Calculated properties

According to DD-r2SCAN, the Cl–Ta complex (Cl$_{O}$–Ta$_{Zr}$) in monoclinic zirconium dioxide (P2$_1$/c, no. 14) (in its lowest form at each charge) (remark: the supercell may bias an open shell's anisotropy; not checked against measurements) has a slope of the defect formation energy versus biaxial strain in the (001) plane (tensile positive) for charge state 0 of -212 meV/% and a formation energy change per unit tensile strain under [100] uniaxial stress, defect charge 0 of -10 meV/%. According to HSE06, the Ca–Zr complex (Ca$_{Al}$–Zr$_{Al}$) in corundum (aluminum oxide) (in its lowest form at each charge) (remark: the supercell may bias an open shell's anisotropy; not checked against measurements) has a dΔE_f/dε for (001) in-plane biaxial strain (positive in tension), q = -1, ε$_F$ = 0 at the VBM of -865 meV/% and a formation energy change per unit tensile strain under [100] uniaxial stress, q = -1, E$_F$ at the valence band maximum of -303 meV/%.